| compound | symmetry | case | method | bulk modulus K [GPa] | measured |
|---|---|---|---|---|---|
| LaBa3As2 | Immm, #71 | - | MACE-MPA-0 (machine-learned potential) | 29 | - |
| Zn2HgCdS4 | P3m1, #156 | - | DFT (PBE) | 58 | - |
| Mg2AuCd | Fm-3m | - | DFT (PBEsol) | 73 | - |
| Ga4Se3S | R3m, #160 | - | PET-OMat-S+D3(BJ) (machine-learned potential) | 32 | - |
| wurtzite cuprous chloride | - | - | CHGNet 0.3.0 (machine-learned potential) | 58 | CuCl (zincblende, F-43m): bulk modulus 40 GPa |
| Al3NiRhCo | P4mm, #99 | - | PET-OMat-S (machine-learned potential) | 171 | - |
| WNi | R-3m, #166 | - | EAM (force field) | 136 | - |
| hafnium disulphide | P21/c, #14 | - | DFT (PBEsol) | 74 | HfS2 (P-3m1): bulk modulus 31.9 GPa |
| wurtzite BP | P63mc | - | r2SCAN meta-GGA | 171 | BP (F-43m): bulk modulus 173 GPa |
| InSc2N3 | Immm | on the lattice of YSc2N3 | PET-MAD-S 1.6+D3(BJ) (machine-learned potential) | 161 | - |
| Nb4AsP3 | Pmm2, #25 | - | SevenNet-l3i5 (machine-learned potential) | 180 | - |
| AlGa5N3Sb3 | Pm, #6 | - | MACE-MPA-0 (machine-learned potential) | 23 | - |